First-principles data

When cubic Rb2CdMnF6 [Fm-3m] is calculated with HSE06 hybrid DFT, the calculated least direct gap is 3.82 eV.

We ran HSE06 hybrid DFT on orthorhombic CaAg2TeS4 [Imma] and found that its calculated band gap is 0.29 eV.

We ran r2SCAN+U+rVV10 on monoclinic MoO(HSO4)(SO4) [P21/c] and found that its mean Bader charge (Mo) is 2.67 e, its mean Bader charge (H) is 0.69 e, its mean Bader charge (S) is 4.09 e and its mean Bader charge (O) is -1.28 e.

We ran r2SCAN+U on tetragonal Co2O(PO4) [I41/amd] and found that its wavelength (dip in reflectance) is 530 nm and its reflectance (dip in reflectance) is 5 %.

When Na2TlTbCl6 [R3] is calculated with HSE06 hybrid DFT (remark: 4f levels left out), the calculated band gap is 5.48 eV.

We ran r2SCAN+U on triclinic Bi2MnInO6 [P1] and found that its mean Bader basin volume (Bi) is 18.9 Å³, its mean Bader basin volume (Mn) is 8.3 Å³, its mean Bader basin volume (In) is 11.7 Å³ and its mean Bader basin volume (O) is 13.1 Å³.

We ran r2SCAN meta-GGA on monoclinic Ca2AgAu3 [Cm] and found that its plasma frequency is 4.85 eV, its rms Fermi velocity is 8.15 ×10⁵ m/s, its resistivity times mean free path is 17.9 ×10⁻¹⁶ Ω m², its lowest plasma frequency is 4.33 eV, its highest plasma frequency is 5.45 eV and its resistivity times mean free path along best axis is 14.0 ×10⁻¹⁶ Ω m².

When tetragonal MgW4Ir5 [P4/mmm] is calculated with r2SCAN meta-GGA, the states at the Fermi level per eV per atom of its element (W 5d) is 0.53 and the states at the Fermi level per eV per atom of its element (Ir 5d) is 0.36.

We ran r2SCAN+U on trigonal FeGaRuO6 [P-31c] and found that its electrons per atom (filled shells, Fe 3d) is 5.6, its band centre from the Fermi level (filled shells, Fe 3d) is -6.18 eV, its electrons per atom (filled shells, Ga 4s) is 0.5, its band centre from the Fermi level (filled shells, Ga 4s) is -6.16 eV, its electrons per atom (filled shells, Ga 4p) is 0.6 and its band centre from the Fermi level (filled shells, Ga 4p) is -4.68 eV.

We ran r2SCAN meta-GGA on orthorhombic Hf2TiRh5 [Pbam] and found that its volume is 15.5 Å³/atom.

When monoclinic Ru2Te3Se [Pm] is calculated with r2SCAN+rVV10, the states at the Fermi level per eV per atom of its element (Ru 4d) is 0.40, the states at the Fermi level per eV per atom of its element (Te 5s) is 0.007, the states at the Fermi level per eV per atom of its element (Te 5p) is 0.14 and the states at the Fermi level per eV per atom of its element (Se 4p) is 0.20.

When tetragonal Ho7Co4InGe12 [P4/m] is calculated with r2SCAN meta-GGA, the electrons per atom (filled shells, In 5p) is 2.1, the band centre from the Fermi level (filled shells, In 5p) is -3.08 eV, the electrons per atom (filled shells, Ge 4s) is 1.4, the band centre from the Fermi level (filled shells, Ge 4s) is -8.87 eV, the electrons per atom (filled shells, Ge 4p) is 2.8 and the band centre from the Fermi level (filled shells, Ge 4p) is -3.25 eV.

When tetragonal Zr2CoRu [P4/mmm] is calculated with r2SCAN+SOC, the spin magnetisation is 0.19 T.

When orthorhombic NbNiRh [Amm2] is calculated with r2SCAN meta-GGA, the resistivity times mean free path along worst axis is 34.2 ×10⁻¹⁶ Ω m².

When Y3AsP2 [I4/mmm] is calculated with r2SCAN meta-GGA (remark: metallic, and in good metals electrons carry most of the heat), the bulk over shear modulus is 1.41, the longitudinal sound speed is 5.97 km/s, the transverse sound speed is 3.61 km/s, the mean sound speed is 3.99 km/s, the Debye temperature is 414 K and the minimum lattice thermal conductivity is 0.89 W/(m K).

We ran r2SCAN meta-GGA on tetragonal Pd6SnTeS [I4mm] (remark: metallic, and in good metals electrons carry most of the heat) and found that its bulk over shear modulus is 3.61, its longitudinal sound speed is 4.08 km/s, its transverse sound speed is 1.84 km/s, its mean sound speed is 2.07 km/s, its Debye temperature is 237 K and its minimum lattice thermal conductivity is 0.64 W/(m K).